compound  symmetry  system  method  remark  result
Sc-Au-Zn-Al compound ScAuZnAl  -  slab model of the (110) surface, ca. 9 Å thick  rMS-RPBEl  -  calculated band gap 0.00 eV
rhombohedral Pd-Au-Zn compound PdAu₂Zn₂  R3̄m, rhombohedral  neutral Pd vacancy (VPd), 35-site supercell, all Δμ = 0 relative to the elemental phases  hybrid DFT (HSE06)  doubtful: it includes the strain energy of another functional's geometry  defect formation energy 1.48 eV
MnAl2  Fddd  (010) surface, 5.9 Å film  DFT (PBEsol)  -  mean distance to the nearest neighbour 2.509 Å; distance between the film's outermost nuclei 5.124 Å; shortest distance between two atoms 2.466 Å
orthorhombic cobalt nickel palladium silicide (Co₂Ni₂PdSi₁₀)  Imm2, orthorhombic  -  DFT (PBEsol)  -  density of states within about 0.4 eV of the Fermi level 0.199 states/eV per atom; energy of mixing from Co2Ni3Si10 and Co2Pd3Si10 in the Immm structure 8.510 meV/atom
Hf4ZrS10  C2/m  -  HSE06+D3(BJ)  -  calculated widest gap near the Fermi level 1.774 eV; calculated gap between filled and empty levels 1.774 eV
tetragonal Zr-Bi compound ZrBi  P4/nmm, tetragonal  neutral C interstitial (Cᵢ), cell size N_atoms = 32  optB88-vdW  -  density of states within about 0.4 eV of the Fermi level 0.596 states/eV per atom
cubic Li-Zr-Rh-Pb compound LiZrRhPb(110) surface  F4̄3m, cubic  13.7-Å-thick slab  rMS-RPBEl  doubtful: it includes the strain energy of another functional's geometry  surface energy 1.45 J/m²
W2GeSi3  Immm  (010) surface, 4.0 Å film  SevenNet-l3i5 (machine-learned potential)  -  surface energy 0.98 J/m²